Si at the [001] Σ13 (510) symmetric tilt grain boundary in bcc Mo, substituting on the most compressed Mo site, one solute atom per 0.76 nm² / r²SCAN (remark: this method missed its lab check) / segregation energy relative to a substitutional site in bulk Mo (negative = favorable segregation): -0.67 eV